Crystal	Symmetry	Case	Theory	V_avg for complete Li removal [V]
LiCoTiNbO6	R3	element: Li	r2SCAN+U	3.93
LiCdVF6	P-31c	-	r2SCAN+U	4.17